| Crystal | Space group | Case | Functional | Remark | Result |
|---|---|---|---|---|---|
| C | Fd-3m | Co on C's site, in its lowest form at each charge | DD-r2SCAN | - | lowest principal value of the elastic dipole (positive if it expands the crystal) (charge -1, Fermi level at the valence band top) 16.3 eV; middle principal value of the elastic dipole (positive if it expands the crystal) (charge -1, Fermi level at the valence band top) 30.1 eV; highest principal value of the elastic dipole (positive if it expands the crystal) (charge -1, Fermi level at the valence band top) 30.1 eV |
| α-Al2O3 | R-3c, #167 | P interstitial defect, most stable configuration on the diffusion path | r2SCAN meta-GGA | a rival form or path lies close; not checked against measurements | lowest principal value of the elastic dipole (positive if it expands the crystal) (charge -1, Fermi level at the valence band top) 15.9 eV; middle principal value of the elastic dipole (positive if it expands the crystal) (charge -1, Fermi level at the valence band top) 46.5 eV; highest principal value of the elastic dipole (positive if it expands the crystal) (charge -1, Fermi level at the valence band top) 55.1 eV |
| AlN | - | Hf substituting for Al, lowest formation energy configuration for each q | DD-r2SCAN | not checked against measurements | lowest principal value of the elastic dipole (positive if it expands the crystal) (charge 0) 11.8 eV; middle principal value of the elastic dipole (positive if it expands the crystal) (charge 0) 13.2 eV; highest principal value of the elastic dipole (positive if it expands the crystal) (charge 0) 14.7 eV |
| GaN | - | Ar interstitial defect, most stable configuration on the diffusion path | r2SCAN meta-GGA | not checked against measurements | lowest principal value of the elastic dipole (positive if it expands the crystal) (charge 0) 17.8 eV; middle principal value of the elastic dipole (positive if it expands the crystal) (charge 0) 17.8 eV; highest principal value of the elastic dipole (positive if it expands the crystal) (charge 0) 43.3 eV |
| alpha-MoSi2 | I4/mmm | W on Mo's site | RPBE | not checked against measurements | lowest principal value of the elastic dipole (positive if it expands the crystal) 0.1 eV; middle principal value of the elastic dipole (positive if it expands the crystal) 0.5 eV; highest principal value of the elastic dipole (positive if it expands the crystal) 0.5 eV |
| monoclinic HfO2 | P21/c | F on O's site next to Sn on Hf's site, in its lowest form at each charge | DD-r2SCAN | not checked against measurements | lowest principal value of the elastic dipole (positive if it expands the crystal) (charge +1, Fermi level at the valence band top) -5.7 eV; middle principal value of the elastic dipole (positive if it expands the crystal) (charge +1, Fermi level at the valence band top) 1.1 eV; highest principal value of the elastic dipole (positive if it expands the crystal) (charge +1, Fermi level at the valence band top) 2.2 eV |
| Si | - | N interstitial defect, lowest formation energy configuration for each q | r2SCAN meta-GGA | - | lowest principal value of the elastic dipole (positive if it expands the crystal) (charge -1, Fermi level at the valence band top) 0.3 eV; middle principal value of the elastic dipole (positive if it expands the crystal) (charge -1, Fermi level at the valence band top) 0.4 eV; highest principal value of the elastic dipole (positive if it expands the crystal) (charge -1, Fermi level at the valence band top) 17.9 eV |
| 4H-CSi | - | B substituting for Si next to B substituting for C, lowest formation energy configuration for each q | r2SCAN meta-GGA | not checked against measurements | lowest principal value of the elastic dipole (positive if it expands the crystal) (charge -1, Fermi level at the valence band top) -4.9 eV; middle principal value of the elastic dipole (positive if it expands the crystal) (charge -1, Fermi level at the valence band top) -2.3 eV; highest principal value of the elastic dipole (positive if it expands the crystal) (charge -1, Fermi level at the valence band top) 2.2 eV |
| bixbyite In2O3 | - | vacant O site next to N substituting for O, most stable configuration on the diffusion path | r2SCAN meta-GGA | a rival form or path lies close; not checked against measurements | lowest principal value of the elastic dipole (positive if it expands the crystal) (charge +1, Fermi level at the valence band top) 2.7 eV; middle principal value of the elastic dipole (positive if it expands the crystal) (charge +1, Fermi level at the valence band top) 4.4 eV; highest principal value of the elastic dipole (positive if it expands the crystal) (charge +1, Fermi level at the valence band top) 6.6 eV |
| beta-Ga2O3 | - | Mn substituting for Ga, lowest formation energy configuration for each q | r2SCAN meta-GGA | the supercell may bias an open shell's anisotropy; not checked against measurements | lowest principal value of the elastic dipole (positive if it expands the crystal) (charge 0) -0.4 eV; middle principal value of the elastic dipole (positive if it expands the crystal) (charge 0) 0.8 eV; highest principal value of the elastic dipole (positive if it expands the crystal) (charge 0) 4.8 eV |
| GaInO4Zn | P2/m, #10 | W substituting for In, ordered cation arrangement, most stable geometry at each charge q | r2SCAN meta-GGA | a doubtful state; not checked against measurements | lowest principal value of the elastic dipole (positive if it expands the crystal) (charge +3, Fermi level at the valence band top) -4.1 eV; middle principal value of the elastic dipole (positive if it expands the crystal) (charge +3, Fermi level at the valence band top) 7.0 eV; highest principal value of the elastic dipole (positive if it expands the crystal) (charge +3, Fermi level at the valence band top) 21.4 eV |
| bixbyite O3Y2 | - | N substituting for O next to F substituting for O, lowest formation energy configuration for each q | DD-r2SCAN | the pair may not be bound; the supercell may bias an open shell's anisotropy; not checked against measurements | lowest principal value of the elastic dipole (positive if it expands the crystal) (charge +3, Fermi level at the valence band top) 1.6 eV; middle principal value of the elastic dipole (positive if it expands the crystal) (charge +3, Fermi level at the valence band top) 7.2 eV; highest principal value of the elastic dipole (positive if it expands the crystal) (charge +3, Fermi level at the valence band top) 12.6 eV |
| hexagonal La2O3 | - | vacant O site next to Al substituting for La, lowest formation energy configuration for each q | DD-r2SCAN | not checked against measurements | lowest principal value of the elastic dipole (positive if it expands the crystal) (charge 0) -8.9 eV; middle principal value of the elastic dipole (positive if it expands the crystal) (charge 0) -8.0 eV; highest principal value of the elastic dipole (positive if it expands the crystal) (charge 0) 2.6 eV |
| HfO4Zr | Pc, #7 | Pt substituting for Hf, ordered alloy, lowest-energy configuration for each charge state | DD-r2SCAN | the supercell may bias an open shell's anisotropy; not checked against measurements | lowest principal value of the elastic dipole (positive if it expands the crystal) (charge -1, Fermi level at the valence band top) -3.1 eV; middle principal value of the elastic dipole (positive if it expands the crystal) (charge -1, Fermi level at the valence band top) 1.3 eV; highest principal value of the elastic dipole (positive if it expands the crystal) (charge -1, Fermi level at the valence band top) 8.7 eV |
| monoclinic O2Zr | P2_1/c, #14 | Si substituting for Zr, lowest formation energy configuration for each q | r2SCAN meta-GGA | the supercell may bias an open shell's anisotropy; not checked against measurements | lowest principal value of the elastic dipole (positive if it expands the crystal) (charge +1, Fermi level at the valence band top) -11.6 eV; middle principal value of the elastic dipole (positive if it expands the crystal) (charge +1, Fermi level at the valence band top) 7.1 eV; highest principal value of the elastic dipole (positive if it expands the crystal) (charge +1, Fermi level at the valence band top) 16.8 eV |
| AlAs | - | H interstitial defect, most stable configuration on the diffusion path | r2SCAN meta-GGA | not checked against measurements | lowest principal value of the elastic dipole (positive if it expands the crystal) (charge -1, Fermi level at the valence band top) -2.2 eV; middle principal value of the elastic dipole (positive if it expands the crystal) (charge -1, Fermi level at the valence band top) 1.0 eV; highest principal value of the elastic dipole (positive if it expands the crystal) (charge -1, Fermi level at the valence band top) 2.0 eV |
| cubic O3Sc2 | Ia-3, #206 | F substituting for O, lowest formation energy configuration for each q | DD-r2SCAN | not checked against measurements | lowest principal value of the elastic dipole (positive if it expands the crystal) (charge -1, Fermi level at the valence band top) 5.8 eV; middle principal value of the elastic dipole (positive if it expands the crystal) (charge -1, Fermi level at the valence band top) 8.6 eV; highest principal value of the elastic dipole (positive if it expands the crystal) (charge -1, Fermi level at the valence band top) 10.3 eV |
| alpha-quartz O2Si | - | Zn interstitial defect, most stable configuration on the diffusion path | DFT (PBEsol) | not checked against measurements | lowest principal value of the elastic dipole (positive if it expands the crystal) (charge +2, Fermi level at the valence band top) -1.1 eV; middle principal value of the elastic dipole (positive if it expands the crystal) (charge +2, Fermi level at the valence band top) -0.1 eV; highest principal value of the elastic dipole (positive if it expands the crystal) (charge +2, Fermi level at the valence band top) 2.6 eV |